Relaxed structures from a DFT study of interstitial Cu near the interface of amorphous HfO2 on amorphous In3GaZn2O8

They can include metastable forms and reference structures, such as a clean host or a free molecule. Learned potentials proposed many of the starting structures, and made any amorphous part.

A periodic cell (CuGa20Hf80In60O320Zn40, charge +3), relaxed in HSE06:
521
Lattice="11 11 0 -11 11 0 0 0 26.6804" pbc="T T T"
In 1.655 9.263 0.212
O 4.759 5.683 0.264
In -9.28 9.315 0.272
O 4.312 16.747 0.319
Zn -3.922 13.985 0.43
O 5.023 11.033 0.516
O 3.428 8.221 0.642
O -6.042 11.026 0.576
Ga 0.839 4.122 0.733
O -7.571 8.276 0.713
Ga 0.843 15.068 0.747
In -1.437 1.896 0.929
O -0.462 5.439 0.909
In -1.222 12.713 0.971
O -0.452 16.426 0.977
O 0.344 7.84 1.104
Zn 5.093 12.899 1.09
O 0.307 18.862 1.168
Zn -6.2 12.821 1.276
O -3.834 15.844 1.254
O -4.001 5.296 1.435
Zn -4.135 7.371 1.437
O -3.555 9.706 1.402
O -2.18 7.349 1.545
O 7.536 9.713 1.467
O -2.225 18.299 1.577
Zn 6.961 7.823 1.659
In -1.4 9.367 1.768
In -1.307 20.48 1.762
O 2.043 5.151 1.855
In 4.715 9.557 1.928
O 0.696 10.242 1.877
In 1.956 11.934 1.912
O 0.64 13.553 1.891
O 0.737 21.259 1.913
O 0.593 2.742 1.986
In 3.712 6.524 2.008
In -6.203 9.509 1.967
O 1.909 16.055 1.991
In 3.632 17.504 2.091
In -2.113 5.298 2.315
Ga 0.758 6.495 2.35
Zn -3.791 11.381 2.327
Zn 7.228 11.424 2.339
In -9.276 12.03 2.331
O 3.589 13.159 2.434
O -4.486 13.328 2.381
In -2.097 16.264 2.363
Ga 0.678 17.453 2.408
O -1.771 11.375 2.499
O 9.271 11.477 2.477
O 6.425 13.274 2.535
Zn 5.933 15.128 2.483
O -7.521 13.154 2.62
O -1.874 3.244 2.743
O 5.349 7.684 2.741
O -1.775 14.181 2.734
O -5.664 7.628 2.759
O 3.094 10.428 2.947
Zn -4.855 15.213 2.86
O -7.911 10.407 3.005
O 2.153 7.406 3.178
Zn 3.01 3.907 3.293
Zn 3.02 14.812 3.285
O 2.073 18.332 3.252
O 4.579 5.106 3.419
O -5.241 10.711 3.55
O 5.767 10.656 3.517
O 4.589 16.042 3.454
O -0.453 5.921 3.618
In 1.498 9.257 3.685
O -0.623 17.083 3.695
In 1.532 20.213 3.733
O -0.754 9.051 3.859
Zn 4.252 11.865 3.855
O -0.723 20.191 3.874
In -0.032 3.529 4.001
Zn -6.808 11.77 3.975
Zn -3.122 13.41 3.99
Zn 7.769 13.472 3.981
In 0.016 14.238 4.004
O -3.465 16.296 4.013
O -3.068 5.633 4.243
O 0.692 1.332 4.292
O 0.655 12.206 4.31
In -1.078 11.051 4.548
In 9.94 11.202 4.536
In -5.271 6.593 4.673
In 5.677 6.601 4.684
In -1.778 7.36 4.673
O 7.31 8.038 4.748
O 1.814 14.984 4.746
In -1.691 18.532 4.719
O 1.838 4.062 4.768
O -3.743 8.1 4.83
O -3.003 11.659 4.942
O 7.98 11.672 4.919
In -4.395 9.921 5.34
In 6.634 9.897 5.298
O 3.47 12.299 5.503
O -1.292 14.617 5.548
O -1.221 3.657 5.649
O -7.54 12.331 5.594
O 3.788 6.927 5.672
O 1.813 9.312 5.732
O -4.013 14.049 5.666
O 7.055 14.095 5.689
O 3.796 17.899 5.672
O -9.175 9.265 5.767
Ga -3.003 15.631 5.785
Ga -2.931 4.659 5.869
In 2.582 16.238 6.224
In 2.582 5.28 6.269
O -4.686 5.526 6.345
O -6.294 9.704 6.326
O 4.739 9.688 6.289
In 1.527 12.037 6.26
In -9.479 12.157 6.3
O -4.679 16.549 6.337
O -1.113 7.891 6.544
Ga -7.669 8.449 6.544
Ga 3.317 8.492 6.518
O -0.379 10.981 6.536
O 10.66 11.069 6.522
O -1.128 19.019 6.603
Ga 4.264 11.386 6.91
Zn -5.524 14.548 6.915
Zn 5.497 14.586 6.889
Zn 0.301 9.129 7.001
Ga -6.766 11.375 7.001
In -3.409 12.411 6.968
In 7.607 12.409 6.955
Zn 0.336 20.205 7.026
O -3.585 10.348 7.206
O 7.425 10.331 7.172
O -2.145 16.345 7.287
O -5.456 12.552 7.447
O 5.56 12.561 7.397
O 3.842 4.294 7.517
O -2.195 5.295 7.46
O 0.989 5.51 7.501
O 3.828 15.264 7.496
O 0.985 16.484 7.46
In -0.464 14.942 7.608
In -0.445 3.964 7.688
O 2.736 11.237 7.894
O 0.835 13.22 7.885
Ga -1.859 18.031 7.935
O 0.844 2.263 7.953
Ga -1.86 7.027 7.95
O -8.31 11.258 7.953
O -1.934 13.306 8.04
O -1.933 2.297 8.06
Zn -4.641 6.044 8.179
O 2.788 8.103 8.236
Zn -4.669 17.05 8.172
O 2.786 19.094 8.265
In -0.714 11.563 8.563
In 10.283 11.582 8.588
O -3.471 7.542 8.736
O 7.528 7.529 8.727
O -4.662 15.087 8.793
O 6.327 15.077 8.802
O 0.465 9.75 8.871
O 0.457 20.781 8.893
Zn 1.457 6.711 9.003
Zn 1.453 17.69 8.974
In -3.979 9.638 9.095
In 7.026 9.64 9.077
O -0.602 7.01 9.297
O -0.598 18.006 9.276
Zn 5.416 12.312 9.42
Zn -8.886 12.92 9.404
Zn 2.108 12.936 9.351
In 2.602 9.771 9.535
Zn -5.577 12.312 9.474
In 4.303 4.459 9.578
In -8.417 9.761 9.569
O -5.994 10.38 9.571
O 5.023 10.377 9.556
In 4.298 15.459 9.551
O -1.975 10.033 9.731
O 9.018 10.038 9.729
O -3.701 12.258 9.714
O 7.288 12.253 9.708
In -2.987 14.35 9.748
O -0.993 15.237 9.746
In -2.993 3.354 9.756
O -0.98 4.223 9.8
O -5.733 6.404 9.84
O 5.255 6.412 9.833
O -7.022 13.45 9.904
O 3.975 13.447 9.87
O 2.65 16.655 10.246
O 2.649 5.647 10.259
Ga -0.509 8.792 10.268
Ga -0.517 19.791 10.27
O -0.592 1.191 10.538
O -0.58 12.194 10.505
O 1.318 8.026 10.721
O 2.306 11.447 10.725
O 1.299 19.035 10.718
Ga -1.209 5.895 10.79
O -8.69 11.435 10.779
Ga -1.209 16.895 10.766
In -4.003 7.04 11.005
In 6.994 7.042 10.989
In 3.761 7.177 11.141
In 3.781 18.163 11.144
O 1.639 2.952 11.213
O -2.999 5.256 11.171
O -4.374 9.053 11.152
O 6.643 9.059 11.151
In -2.477 11.576 11.242
O 1.645 13.965 11.165
O -2.998 16.26 11.157
O -1.845 7.654 11.332
In 8.495 11.575 11.251
O -1.841 18.654 11.317
O -7.443 9.127 11.544
O 3.568 9.147 11.527
Ga -5.851 10.108 11.543
Ga 5.164 10.119 11.531
In -0.403 3.022 11.592
In -0.392 14.028 11.553
O -2.498 2.694 11.773
Zn 0.754 11.38 11.838
O -2.484 13.701 11.761
Zn -10.264 11.377 11.861
In -7.447 12.909 11.948
In 3.564 12.907 11.908
O 4.04 4.064 12.107
In 2.023 4.78 12.118
O -0.205 9.685 12.088
O 4.046 15.064 12.094
In 2.032 15.777 12.101
O -0.213 20.683 12.101
O -0.133 5.223 12.178
O -5.58 11.869 12.21
O 5.426 11.872 12.207
O -0.131 16.217 12.15
O 5.397 6.75 12.54
O -5.592 6.744 12.564
In 1.312 8.319 12.797
In 1.318 19.323 12.793
Zn -2.946 4.204 12.912
Zn -2.945 15.208 12.897
O -2.959 10.685 13.001
O 8.05 10.692 13.027
In -1.887 8.794 13.085
O -0.159 12.53 13.141
In -1.889 19.788 13.081
O -0.165 1.519 13.178
O 2.597 6.596 13.178
O 2.608 17.601 13.173
Ga 4.969 5.099 13.265
Ga 4.989 16.077 13.263
O -8.359 12.011 13.61
O 2.629 12.009 13.555
O -5.803 9.847 13.669
O 5.204 9.852 13.665
O -4.601 15.114 13.791
O 6.397 15.07 13.798
O -0.308 7.492 13.868
O 1.251 14.947 13.947
O -0.303 18.481 13.854
O 1.243 3.951 13.974
Zn -5.131 8.045 14.023
Zn 5.871 8.047 13.975
O -3.272 7.745 14.106
O 7.729 7.733 14.098
Hf -4.635 11.402 14.189
Hf 6.378 11.396 14.217
Zn 3.381 10.368 14.328
O -1.803 4.609 14.424
Hf -0.027 5.587 14.387
Zn -7.615 10.359 14.368
O -1.804 15.606 14.412
Hf -0.024 16.576 14.361
Hf 1.2 2.051 14.692
O 2.234 8.767 14.67
Zn -1.195 11.758 14.672
Zn 9.8 11.756 14.722
Hf 1.212 13.04 14.672
O 2.223 19.771 14.685
O 4.325 5.302 15.006
O 4.344 16.299 15.004
O -5.772 12.935 15.078
O 5.23 12.914 15.099
O -2.907 11.453 15.349
Hf 3.168 17.983 15.321
Hf 3.146 6.997 15.353
O -10.473 10.991 15.426
O 0.507 10.976 15.374
O 8.099 11.415 15.411
Zn -2.708 6.721 15.57
O -0.54 13.46 15.649
Zn -2.705 17.72 15.573
O -0.55 2.459 15.683
O -6.115 8.005 15.714
O 4.909 7.97 15.678
O 1.491 5.933 15.841
Hf -5.159 14.911 15.753
Hf 5.847 14.875 15.77
O 1.499 16.943 15.814
O 5.87 10.743 16.18
O -5.119 10.765 16.186
O -8.51 13.37 16.241
O 2.477 13.392 16.225
O -0.992 5.954 16.273
O 3.124 10.724 16.285
O -0.985 16.945 16.251
Hf -1.752 3.883 16.445
O -3.992 5.41 16.385
O -7.825 10.678 16.356
O -3.499 13.812 16.357
O 7.502 13.782 16.398
Hf -1.736 14.864 16.427
O -4.033 16.448 16.404
Hf -9.625 9.74 16.665
Hf 1.364 9.759 16.656
Hf -6.644 12.238 16.809
Hf 4.361 12.198 16.84
O -3.377 7.932 17.074
O 7.675 7.935 17.075
Hf 5.845 8.92 17.198
O 2.536 7.831 17.307
O -0.174 8.286 17.339
Hf -5.172 8.969 17.279
Hf -3.191 11.917 17.267
Hf 7.821 11.904 17.339
O 4.683 14.394 17.345
O 2.527 18.815 17.305
O -6.304 14.424 17.351
O -0.172 19.281 17.374
O 0.136 4.114 17.612
O -1.506 10.683 17.632
O 0.162 15.126 17.592
Hf 0.629 17.386 17.625
Hf 0.651 6.412 17.663
O 9.54 10.675 17.682
Hf 1.998 3.298 17.921
Hf 2.042 14.314 17.908
O -2.357 4.628 18.247
O -1.746 13.079 18.224
O -2.341 15.655 18.227
O -1.75 2.042 18.308
Hf -3.909 6.011 18.348
Hf -1.932 8.801 18.3
O -5.044 12.29 18.272
O 5.957 12.26 18.321
O -5.704 7.333 18.404
O 5.332 7.362 18.431
Hf -3.907 17.012 18.365
Hf -1.923 19.815 18.353
O 4.518 9.876 18.518
O 7.257 10.029 18.523
O -3.741 10.056 18.513
O -9.609 10.607 18.513
O 1.288 10.692 18.458
O 2.19 5.161 18.722
O -7.611 12.882 18.683
O 3.371 12.882 18.666
O 2.198 16.206 18.704
O -6.397 9.8 18.769
O 0.9 2.103 19.097
O 0.898 13.135 19.113
Hf -7.484 8.058 19.194
Hf -0.543 11.554 19.236
Hf -0.449 0.529 19.261
Hf 3.594 8.138 19.319
Hf -0.935 3.644 19.447
Hf -5.779 13.977 19.392
Hf 5.25 13.992 19.433
Hf -0.916 14.682 19.418
O -4.898 15.741 19.431
O 6.014 15.797 19.36
O -0.305 5.858 19.527
O -2.633 7.18 19.482
O -0.3 16.88 19.513
O -2.63 18.18 19.486
O 1.494 7.698 19.749
O 1.476 18.729 19.762
O -0.894 9.421 19.907
Hf 5.906 10.711 20.022
O -0.934 20.477 20.026
Hf -4.767 10.969 20.147
Hf -8.361 11.569 20.077
Hf 2.478 11.672 20.056
O -4.179 13.24 20.441
O 6.814 13.416 20.525
Hf 1.538 5.768 20.638
O 3.634 6.561 20.611
Hf 1.547 16.784 20.636
O 3.659 17.624 20.629
O 2.695 9.703 20.722
O 4.503 12.032 20.71
O -1.152 12.996 20.675
O -1.09 1.872 20.753
O -2.243 4.466 20.77
O -8.028 9.593 20.789
O -6.424 12.058 20.756
O -2.242 15.506 20.775
O 5.078 9.054 20.911
O 0.536 3.966 21.027
O -10.206 11.126 21.008
O 0.614 11.182 20.993
O 0.521 15.008 21.025
Hf -1.693 6.334 21.14
O -3.033 10.867 21.069
O -6.632 14.705 21.14
O 4.273 14.699 21.119
Hf -1.648 17.366 21.107
Hf 0.667 9.058 21.186
Hf 0.799 20.055 21.236
O 7.341 10.667 21.374
O -8.638 12.934 21.645
O -5.164 9.585 21.671
O 2.288 12.919 21.691
O 0.124 6.935 21.914
Hf -3.562 14.447 21.854
O 0.136 18.003 21.894
Hf 0.316 13.148 22.043
Hf 7.46 14.491 21.994
O -2.924 18.663 22.036
Hf 0.412 2.133 22.07
O -2.986 7.592 22.076
Hf 4.433 5.531 22.154
Hf 4.385 16.513 22.195
O -4.605 5.207 22.383
O -4.531 16.242 22.373
O 2.323 5.623 22.545
Hf 3.86 9.193 22.524
Hf -3.034 9.544 22.513
O 2.266 16.67 22.532
Hf 8.253 9.573 22.643
Hf -6.864 13.185 22.637
Hf 4.133 13.171 22.614
Hf -6.951 9.211 22.667
O -0.915 9.364 22.727
O 1.936 8.553 22.826
O -0.738 20.425 22.808
O 2.019 19.568 22.874
O -2.152 5.368 23.087
O 4.186 11.065 23.105
O -4.8 13.296 23.146
O -2.028 16.5 23.128
O -6.948 11.149 23.194
O -2.151 13.688 23.172
O -2.171 2.635 23.308
O -6.193 7.347 23.267
O 4.692 7.405 23.253
O 6.159 13.372 23.271
O -6.83 15.11 23.62
O 4.021 15.066 23.608
O 0.642 0.682 23.745
O 0.555 11.666 23.68
Hf -3.621 17.619 23.684
O 0.405 3.233 23.812
Hf -3.753 6.582 23.784
Hf 1.39 6.836 23.823
O 0.378 14.235 23.808
Hf 1.332 17.897 23.826
O 7.34 8.637 24.246
O -2.462 10.895 24.172
O -3.791 8.616 24.276
O 8.618 10.922 24.267
Hf -1.295 4.208 24.535
Hf -3.46 12.678 24.535
O 3.168 12.845 24.532
Hf -1.307 15.179 24.543
Hf -0.558 10.199 24.555
O -7.751 13.023 24.61
Hf 7.503 12.729 24.678
Hf -0.465 21.265 24.693
O -7.109 9.249 24.835
O 3.691 9.262 24.825
O -0.044 5.9 24.891
O 5.818 6.007 24.898
O 6.127 11.174 24.913
O -0.163 16.961 24.948
O -5.248 5.796 25.012
O -4.863 11.225 24.981
O 2.786 17.322 25.046
O 2.865 6.255 25.154
O 0.563 8.488 25.197
Hf 4.121 11.173 25.233
Hf 1.139 12.884 25.229
Hf 1.157 1.899 25.306
Hf -6.894 11.215 25.288
O 0.598 19.523 25.279
O -3.041 14.494 25.382
Hf 3.872 4.189 25.55
O -2.586 6.232 25.477
Hf 4.45 7.51 25.48
O -2.931 3.488 25.558
Hf -6.518 7.384 25.571
Hf 3.845 15.323 25.576
O -2.766 17.174 25.644
Hf -3.748 9.823 26.019
Hf 7.308 9.918 26.04
O -0.187 11.538 26.123
O -0.218 0.593 26.212
O -0.388 3.144 26.227
O -1.731 9.148 26.151
O -0.424 14.145 26.215
O -1.707 20.129 26.212
O 2.161 3.535 26.289
Zn -4.247 4.684 26.305
Hf -0.985 7.118 26.31
O 5.269 14.142 26.33
O 2.147 14.505 26.254
O -8.676 11.296 26.363
O -5.811 13.959 26.424
Cu -4.424 16.662 26.447
Hf -0.993 18.132 26.415
O 2.368 11.296 26.487
O -4.985 8.287 26.592
O 6.019 8.352 26.57
O 7.901 11.959 26.635
O -3.057 12.181 26.641
